Calculations on a Si atom (bonded to 4 Si at 2.33 to 2.36 Å; 2.6 Å from the defect's centre; 7.9 Å into the Si from the other interface) at interstitial H (charge -1; 8.5 Å into the Si from the interface) in a stack of SiO2 on Si(111) with PBEsol ΔSCF on HSE06 geometries (remark: atoms' shifts narrowly missed their lab check; one small model of the interface; the frozen core made Si's shifts 12% too large in test molecules) yield a Si 2p core-level binding-energy shift ΔE$_B$ from the average peak position inside the pristine silicon of -0.48 eV, a Si 2p initial-state shift with respect to the average binding energy in the interior of the silicon without the defect of -0.44 eV and a final-state contribution to the Si 2p core-level shift relative to the mean line inside defect-free Si of -0.04 eV.